Calculated properties

A15 Nb3Ir, neutral Nb vacancy, 32 atoms per supercell by PBEsol -> D(E) averaged from about 0.4 eV below to about 0.4 eV above EF 0.800 states/eV per atom
titanium tin selenide (TiSn3Se8) in #12, Sb at the Se position (site 3 of 4), 6.25% Sb doping by PBE+D3(BJ) -> D(E) averaged from about 0.4 eV below to about 0.4 eV above EF 0.276 states/eV per atom
gallium arsenide (GaAs) in #194 by AM05 -> D(E) averaged from about 0.4 eV below to about 0.4 eV above EF 0.468 states/eV per atom
Ti2WSi5Ge in C2 by r²SCAN -> D(E) averaged from about 0.4 eV below to about 0.4 eV above EF 0.285 states/eV per atom, ΔH_mix relative to Ti2WGe6 (C222) and Ti2WSi6 (C222) 16.55 meV per atom
calcium zinc antimonide (CaZn2Sb2) in #164, Al at the Zn position, 1 out of 12 by PBE -> D(E) averaged from about 0.4 eV below to about 0.4 eV above EF 0.136 states/eV per atom
TaNb3As2P2 in Pmm2, S substituting for P (next to 6 Nb), 25% S by PBEsol -> D(E) averaged from about 0.4 eV below to about 0.4 eV above EF 0.304 states/eV per atom
hafnium titanium nitride (HfTiN) in #65, neutral Ti-on-Hf antisite, 24 atoms per supercell by r²SCAN+rVV10 -> D(E) averaged from about 0.4 eV below to about 0.4 eV above EF 0.458 states/eV per atom
Fe2AlB2 MAB phase, C at the B position, 25% C doping by LDA (remark: doubtful: the average over energy may be far from the value at the Fermi level itself, and can even change the other way) -> D(E) averaged from about 0.4 eV below to about 0.4 eV above EF 0.441 states/eV per atom
indium vanadium oxide (InVO3) in #155, F at the O position (2-fold site), 4.17% F doping by PBE -> D(E) averaged from about 0.4 eV below to about 0.4 eV above EF 0.443 states/eV per atom, spin polarization near the Fermi level 95.74 %, M_tot per cell 16.95 μ_B, maximum local spin moment 1.611 μ_B
tungsten tin oxide (WSn3O8) in #47 by revPBE -> D(E) averaged from about 0.4 eV below to about 0.4 eV above EF 0.323 states/eV per atom
iridium zinc silicide (Ir2ZnSi2) in #164, Ge at the Si position, 25% Ge doping by PBEsol -> D(E) averaged from about 0.4 eV below to about 0.4 eV above EF 0.347 states/eV per atom
hafnium zirconium nitride (HfZrN2) in #2, W at the Zr position, 1 out of 8 by PBE -> D(E) averaged from about 0.4 eV below to about 0.4 eV above EF 0.327 states/eV per atom
tantalum tin sulfide (TaSnS4), Bi at the Ta position in a sheet, 1 out of 6 by PBEsol -> D(E) averaged from about 0.4 eV below to about 0.4 eV above EF 0.253 states/eV per atom
Au-In-Ga compound Au3In2Ga4 in #164, Zn at the Ga position (10-fold site), 25% Zn doping by PBEsol -> D(E) averaged from about 0.4 eV below to about 0.4 eV above EF 0.322 states/eV per atom
PdTeSe in #156, Cl at the Se position, 1 out of 9 by rVV10 -> D(E) averaged from about 0.4 eV below to about 0.4 eV above EF 0.427 states/eV per atom
Y-Pt-Zn compound YPtZn in #107 by PBEsol -> D(E) averaged from about 0.4 eV below to about 0.4 eV above EF 0.405 states/eV per atom
SnGe in P3m1, neutral Sn vacancy (next to 4 Sn), 32-atom cell by PBE -> D(E) averaged from about 0.4 eV below to about 0.4 eV above EF 0.291 states/eV per atom
Zr-Ir compound Zr2Ir in #140 by PBEsol -> D(E) averaged from about 0.4 eV below to about 0.4 eV above EF 1.133 states/eV per atom
Si7C in #215, neutral interstitial H atom, 32 atoms per supercell by PBE (remark: doubtful) -> D(E) averaged from about 0.4 eV below to about 0.4 eV above EF 0.150 states/eV per atom
Rh-Co-Al compound RhCoAl2 in #123 by PBE -> D(E) averaged from about 0.4 eV below to about 0.4 eV above EF 0.354 states/eV per atom, spin polarization near the Fermi level 18.82 %, maximum local spin moment 0.329 μ_B
Mo4SSeTe6, neutral Te vacancy (site 3 of 6) in a sheet, 24 atoms per supercell by PBE -> D(E) averaged from about 0.4 eV below to about 0.4 eV above EF 0.392 states/eV per atom
AgCu2Sn in P-6m2, Cd substituting for Sn, 1 in 8 by LDA -> D(E) averaged from about 0.4 eV below to about 0.4 eV above EF 0.386 states/eV per atom
TaWS3Te in #156, N at the S position (site 3 of 3), 3.7% N doping by optB88-vdW -> D(E) averaged from about 0.4 eV below to about 0.4 eV above EF 0.386 states/eV per atom
tantalum hafnium aluminum carbide (Ta2HfAlC2) in #187, Si at the Al position (next to 6 Al and 6 Ta), 1 out of 6 by PBE -> D(E) averaged from about 0.4 eV below to about 0.4 eV above EF 0.367 states/eV per atom